diffusion of the pair of substitutional Mg and a vacancy on Si sites along the (112)[1-10] symmetric tilt grain boundary in C11b WSi2 was studied in GGA-PBEsol (remark: not checked against measurements), where its energy change on moving the defect from bulk WSi2 to the boundary (negative if energetically favourable) equals -2.21 eV. diffusion of the pair of substitutional Cl and a vacancy on Si sites along the coincidence interface of tetragonal WSi2(110) with Ti-terminated TiN(111) (matched at 4:9 surface cells, rotated by 0.2°, TiN strained by 1.2% and 0.4%) was studied in r²SCAN (remark: this method missed its lab check; an idealized interface), where its energy change on moving the defect from bulk WSi2 to the boundary (negative if energetically favourable) equals -2.47 eV.